a mean-field microkinetic model on optB88-vdW//rev-vdW-DF2 (worse than guessing on published processes) predicts that thermal ALD of TiSi₂ on Si/Ti-terminated C54-TiSi₂(131) (axes a < b < c) from Ti(N(CH₃)₂)4, then SiH₃Cl (doses: 10 Pa for 2 s then 100 Pa for 10 s, with 5 s purges) (remark: this model missed its lab check; the model has no sink for the precursor's carbon, so any that stays limits growth; saturation is unsure, as dense layers rebuild the surface; no growth of TiSi2, with solid SiC favoured; that may be false, as this functional puts deposition too far uphill) has a net Si growth per cycle (100 °C) of 0.00 atoms/nm², a net Ti growth per cycle (100 °C) of 0.00 atoms/nm², a net Si growth per cycle (200 °C) of 0.00 atoms/nm², a net Ti growth per cycle (200 °C) of 0.00 atoms/nm², a net Si growth per cycle (300 °C) of 0.00 atoms/nm² and a net Ti growth per cycle (300 °C) of 0.00 atoms/nm².